Computed values

Task: estimate the r²SCAN result for a (100) slab of intermetallic Sr3Ga4 (Immm, no. 71) (10.7 Å film).
Answer: vacuum work function 3.01 eV

Q: What does r²SCAN give for a (110) slab of intermetallic IrCoGa2 (P4/mmm, no. 123) (4.2 Å film)?
A: The vacuum work function is 4.83 eV.

Q: What does optB86b-vdW give for a (110) slab of intermetallic MoRh4 (I4/m, no. 87) (8.5 Å film)?
A: The vacuum work function is 4.74 eV.

Q: What does HSEsol give for a (101) slab of intermetallic FeNi5 (P4/mmm, no. 123) (11.9 Å film)?
A: The vacuum work function is 4.23 eV.

Task: estimate the r²SCAN result for the (110) surface of Fe3Pd5 (P4/mmm) (9.6 Å film).
Answer: vacuum work function 4.63 eV

Q: What does DFT-LDA give for a (11-20) slab of magnesium hafnium arsenide MgHfAs2 (R-3m, no. 166) (11.4 Å film)?
A: The vacuum work function is 4.61 eV.

Task: estimate the GGA-PBEsol result for a (100) slab of intermetallic ScMo5 (Cmmm, no. 65) (11.1 Å film).
Answer: vacuum work function 4.44 eV

Task: estimate the GGA-PBEsol result for a (100) slab of intermetallic VRh2 (Pnma, no. 62) (10.3 Å film).
Answer: vacuum work function 4.53 eV

Q: What does r²SCAN give for the (110) surface of Ir2NiGe4 (C2/m) (10.1 Å film)?
A: The vacuum work function is 4.80 eV.

Q: What does HSE give for a (110) slab of intermetallic Ag3Cu7 (P4mm, no. 99) (3.9 Å film)?
A: The vacuum work function is 4.52 eV.

Q: What does HSE give for a (10-10) slab of D019 trititanium aluminide (9.9 Å film) (remark: doubtful)?
A: The vacuum work function is 3.45 eV.

Q: What does r²SCAN give for a (11-20) slab of intermetallic ScPdGa (P-6m2, no. 187) (8.7 Å film)?
A: The vacuum work function is 4.29 eV.

Task: estimate the BEEF-vdW result for a (110) slab of calcium zinc germanide Ca5Zn4Ge (P4/mmm, no. 123) (10.1 Å film).
Answer: vacuum work function 3.31 eV

Task: estimate the r²SCAN result for a (100) slab of uranium vanadium carbide UVC2 (Pnma, no. 62) (8.3 Å film) (remark: doubtful: the cell isn't fully relaxed).
Answer: vacuum work function 3.31 eV

Task: estimate the DFT-LDA result for a (001) slab of intermetallic Ag3Al (C2/c, no. 15) (4.7 Å film).
Answer: vacuum work function 4.83 eV

Q: What does DFT-LDA give for a (10-10) slab of tantalum niobium carbide Ta2NbC3 (P-3m1, no. 164) (10.9 Å film)?
A: The vacuum work function is 4.48 eV.